Computed values

[HSE06] Mg3Ni4Pd2Sb3 (space group Imm2, orthorhombic): heat of formation = -0.47 eV per atom
[MS2] Ca2TeF2 (space group I4/mmm, tetragonal) (remark: doubtful: it includes the strain energy of another functional's geometry): heat of formation = -3.05 eV per atom
[r²SCAN] BaIr (space group R-3m): heat of formation = -0.28 eV per atom
[LDA] Al4BSb5 (space group R3m, rhombohedral): heat of formation = 0.03 eV per atom